Calculated properties

We ran r2SCAN+U+rVV10 on monoclinic Cl$_{12}$Mn$_{5}$Sr in No. 12 and found that its magnetization M is 0.3 Bohr magnetons per atom. We ran r²SCAN on hexagonal AgCa$_{3}$F$_{20}$Hf$_{3}$ in No. 176 and found that its magnetization M is 0.0 Bohr magnetons per atom. We ran r2SCAN+U on CsCuCrF6 in Imma and found that its magnetization M is 0.0 Bohr magnetons per atom. We ran r2SCAN+U on monoclinic CuO$_{4}$Pt in No. 14 and found that its magnetization M is 0.5 Bohr magnetons per atom. When monoclinic Co$_{2}$NiPd$_{6}$ in No. 12 is calculated with r²SCAN, the magnetization M is 0.8 Bohr magnetons per atom. We ran r2SCAN+U on Mn4O7F in P1 and found that its magnetization M is 1.1 Bohr magnetons per atom. We ran r²SCAN on BaEuAl4O8 in Imm2 and found that its magnetization M is 0.5 Bohr magnetons per atom. We ran r²SCAN on trigonal Ga$_{2}$Hf$_{3}$N$_{2}$V in No. 156 and found that its magnetization M is 0.0 Bohr magnetons per atom.